Simulation summary

r2SCAN with semicore states run on non-crystalline Ga-Zn oxide of metal composition Ga:Zn = 2:1, O atom (bonded to 2 Ga and 1 Zn at 1.86 to 1.95 Å) (the lower in coupling of 2 such), pristine, quenched model 5 (remark: such values missed their lab check; a learned potential made the glass) finished: nuclear quadrupole coupling constant C_Q of ¹⁷O = 5.64 MHz
rev-vdW-DF2 with HSE06 band edges run on ceria (CeO2) in Fm-3m, silver in an interstitial position (Ag_i), Δμi = 0 for all elements, relative to the elemental phases (remark: a lower state may be missing; not checked against measurements) finished: defect formation energy at mid-gap = 2.94 eV, stable charge state q at midgap EF = 1 e
B3LYP-D4/C-PCM run on intermediate in the aqueous cleavage of the Si-N bond of Si(OPO(OH)2)(OH)2-NHSiH3 (a cluster model of nitride in phosphoric acid) by HF2⁻ with NH4⁺, 3 further explicit waters, etchant at 1 mol/L, its parts already together, associative path; at this point: adduct finished: length of the Si–N bond to the leaving group = 1.972 Å, d(Si–F) of the new bond = 1.722 Å, ∠(new ligand–central atom–leaving group) = 177 deg
r2SCAN+rVV10 run on Pca2₁ HfO2 with Sr on 6.25% and Nb on 12.5% of the cation sites, σ = 0, Hf26Nb4Sr2O64 SQS (one configuration), homogeneous P reversal through Pbcm, O anions traversing the metal planes finished: V/N_cation at the transition state = 32.86 Å3, theoretical Eg (at the transition state) = 3.09 eV
r2SCAN on r2SCAN+rVV10 geometries run on α-cristobalite SiO2(101) surface with 4.9 single silanol groups per nm², N atom (in C2H9N2Si; bonded to 2 C and Si; accepting an H bond from O) of the adsorbed product of the step O-SiH(NMe2)2* + NH3 → O-SiH(NH2)(NMe2)* + HNMe2 (earlier: SiH(NMe2)3 binds at O-H and loses NMe2 as HNMe2), adsorbed at an areal density of 0.61/nm² (remark: the product may have lower forms) finished: initial-state Bader charge of N (no core hole) = -1.54 e, QTAIM charge of N in the presence of the core hole, including the hole's charge = -1.32 e, adsorbate's uptake of Bader electrons in response to core ionisation (overstates the charge transfer) = 0.12
ωB97M-V/SMD//B3LYP-D4 run on aqueous cleavage of the Si-H bond of SiH-H on an edge of a ten-atom cage cut from silicon and capped with H, as on a (100) face (a cluster model of silicon) by water (helped by H3PO4), microsolvated by 3 additional H2O, c(etchant) = 1 mol/L, direct path without an adduct (remark: this method missed its lab check) finished: gas-phase electronic term ΔE‡_gas of the Gibbs energy of activation at 25 °C = 87.8 kJ mol⁻¹, continuum solvation contribution to ΔG‡ at 25 °C = -0.9 kJ mol⁻¹, zero-point energy contribution to the Gibbs free energy of activation at 25 °C = -4.1 kJ mol⁻¹, thermal enthalpy contribution to ΔG‡ at 25 °C = -0.3 kJ mol⁻¹, ΔG‡ − ΔH‡ at 25 °C (entropic term, −TΔS‡) = 58.8 kJ mol⁻¹
r2SCAN ΔSCF on r2SCAN+rVV10 geometries run on hydrogen-passivated Si0.5Ge0.5(100)-2×1 surface (one H on each dimer atom), Ga atom (in C2H6Ga; bonded to 2 C, and to Si of the surface) of the adsorbed product of the step Si-H* + GaMe3 → Si-GaMe2* + CH4, adsorbed at an areal density of 0.82/nm² (remark: its lab check passed, but had no case like this; one random arrangement of the alloy; its calibration, in a metal, may not carry over; the product may have lower forms) finished: Ga 2p3/2 core-level binding energy (CLBE, from the surface's pre-adsorption vacuum level, aligned to one measured peak) = 1121.71 eV
PBEsol on r2SCAN geometries run on molybdenum phosphide in P-6m2, cadmium diffusion via vacancies, substitutional on the Mo site, paired with V_Mo (remark: the same calculation in r2SCAN missed its lab check; a structure wasn't relaxed in its final electronic state; a saddle isn't fully relaxed) finished: activation energy for diffusion with a frozen-in vacancy concentration = 3.80 eV
HSE06 run on Ga-site Fe near the a-Al2O3/a-InGa3Zn2O8 interface, 0.4 Å from interface 1 in a-InGa3Zn2O8, coordinated by 4 O (remark: one site in one model; this method missed its lab check) finished: Fermi contact coupling of 57Fe at the atom carrying the most spin, charge state +1 = -18.2 MHz
PBEsol ΔSCF on r2SCAN+rVV10 geometries run on clean TiN(100), surface Ti atom (bonded to 5 N, and to Cl of the adsorbate; 0.1 Å below the adsorbate-free surface's top heavy atom; one of 2 alike) beside intact adsorbed AlMeCl2, adsorbed at an areal density of 0.86/nm² (remark: its lab check passed, but had no case like this) finished: Ti 2p3/2 binding energy shift relative to the substrate peak = 0.05 eV
DD-PBE0 on HSE06 geometries run on rutile SnO2 in P42/mnm, Ga on Sn's site next to interstitial H, charge +1, spin 1/2, about C1 symmetry, nucleus: Sn with 6 O at 2.06 to 2.07 Å, 4.77 Å from the atom with the most spin finished: net unpaired spin inside the atomic Voronoi polyhedron = 0.000 electrons
r2SCAN on HSE06 geometries run on ZB indium phosphide, gallium replacing phosphorus (GaP), charge +3, spin 1/2, about Cs symmetry, nucleus: In with 4 P at 2.54 to 2.58 Å, 6.51 Å from the atom with the most spin, mean of 2 alike (remark: this charge is never the stable one) finished: net unpaired spin inside the atomic Voronoi polyhedron = 0.007 electrons